Computed values

N12 run on rhombohedral Sc4AgZn2Al (space group R-3m, #166) finished: density of electronic states g(E) within roughly 0.2 eV on either side of the Fermi level = 0.809 states/eV per atom
DFT (PBEsol) run on tetragonal MgMnSi (1 0 0) surface (space group P4/nmm, #129), slab thickness = 9.5 Å finished: surface energy per unit area = 1.79 J m⁻²
rVV10 run on monoclinic CaGe3S4 (space group Pm, #6), Sc(Ca), 1 out of 4 finished: a = 4.027 Å, lattice constant b = 3.892 Å, unit cell dimension c = 11.22 Å, average distance from the impurity site to the 6 nearest atoms = 2.669 Å, change in cell volume per atom = -1.956 %
r2SCAN meta-GGA run on Ni2GaS3 (space group Cc), neutral S-on-Ni antisite (site 1 of 2), 36-atom cell finished: density of electronic states g(E) within roughly 0.4 eV on either side of the Fermi level = 0.679 states/eV per atom
r2SCAN meta-GGA run on monoclinic Cd3SeTe2 (0 1 0) surface (space group Cc, #9), slab thickness = 6.7 Å finished: VBM depth below vacuum = 5.53 eV
DFT (PBEsol) run on 1T-PtS2 finished: calculated largest energy gap near the Fermi level = 0.522 eV, calculated highest occupied to lowest unoccupied eigenvalue gap = 0.522 eV; vs experiment: band gap 0.95 eV (layer-type structure)
HSE06 hybrid DFT run on tetragonal UCuPO (1 0 0) surface (space group P4/nmm, #129), slab thickness = 3.7 Å (remark: doubtful) finished: calculated bandgap = 0.75 eV
HSE12 run on hexagonal BaMg6Ag4 (space group P-6m2, #187), Ag(Mg)^{0} (12-fold site), supercell of 33 atoms finished: density of electronic states g(E) within roughly 0.4 eV on either side of the Fermi level = 0.446 states/eV per atom